crystal; symmetry; theory; average distance between Sr and its 4 nearest neighbours [angstrom]
Sr₃CaRuN₄ (strontium calcium ruthenium nitride); P1, no. 1; r2SCAN; 2.649